First-principles data

orthorhombic TiNiSi, neutral silicon vacancy, supercell size: 24 atoms by LDA => average DOS within approximately ±0.4 eV of the Fermi level 0.718 states/eV per atom
trigonal palladium silicide [P31m, trigonal], substitutional platinum impurity at the palladium site (4-fold site), 1 of 18 replaced by LDA => average DOS within approximately ±0.4 eV of the Fermi level 0.228 states/eV per atom
tetragonal Pd9Au2Zn [P4/mmm, tetragonal], substitutional copper impurity at the palladium site (site 1 of 4), 1 of 18 replaced by vdW-DF3-opt1 => average DOS within approximately ±0.4 eV of the Fermi level 1.013 states/eV per atom
orthorhombic Mo4Cr3 [Cmmm, orthorhombic] by vdW-DF-cx => average DOS within approximately ±0.4 eV of the Fermi level 1.001 states/eV per atom
triclinic Au8Ga2Sb [P-1, triclinic], neutral antisite gallium on the gold sublattice (8-fold site), supercell size: 33 atoms by GGA-PBEsol => average DOS within approximately ±0.4 eV of the Fermi level 0.297 states/eV per atom
tetragonal Ti2Ni2Ga [P4/mbm, tetragonal], neutral antisite titanium on the gallium sublattice, supercell size: 30 atoms by LDA => average DOS within approximately ±0.4 eV of the Fermi level 0.811 states/eV per atom
orthorhombic WTiV2O8 [Cmmm, orthorhombic], substitutional niobium impurity at the vanadium site, 1 of 4 replaced by optB86b-vdW => average DOS within approximately ±0.4 eV of the Fermi level 0.471 states/eV per atom, degree of spin polarisation around EF 53.19 %, net spin magnetic moment per cell 7.008 Bohr magnetons, maximum site-projected spin moment 1.891 Bohr magnetons
orthorhombic Ti6TaIn5 [Cmmm, orthorhombic] by HSE => average DOS within approximately ±0.4 eV of the Fermi level 0.670 states/eV per atom, Voigt–Reuss–Hill shear modulus 47.60 GPa, Hill-averaged Young's modulus 125.2 GPa, polycrystalline Poisson's ratio ν (Hill average) 0.315
trigonal HfTa5N6 [P-3m1, trigonal], substitutional niobium impurity at the hafnium site, 1 of 4 replaced by GGA-PBEsol => average DOS within approximately ±0.4 eV of the Fermi level 0.280 states/eV per atom
TaTi3Si4 [Cmc21] by GGA-PBEsol => average DOS within approximately ±0.4 eV of the Fermi level 0.470 states/eV per atom, ΔH_mix relative to TiSi (Pnma) and TaSi (Pnma) -18.88 meV atom⁻¹
tetragonal BaIn2Sb [P4mm, tetragonal] by LDA => average DOS within approximately ±0.4 eV of the Fermi level 0.299 states/eV per atom
tetragonal ordered W1.5Mo0.5CuAl5 [P4/mmm, tetragonal] by N12 => average DOS within approximately ±0.4 eV of the Fermi level 0.183 states/eV per atom